First-principles data

- GeAs2Te4 (R-3m), Cl substituting for Ge, 1 in 4: r2SCAN+SOC (remark: doubtful: it includes the strain energy of another functional's geometry) substitution energy 0.17 eV
- Ag2HgS3SnTe (Cm, No. 8), (010) surface, 16.3 Å slab: DFT (PBEsol) surface energy 0.29 J/m²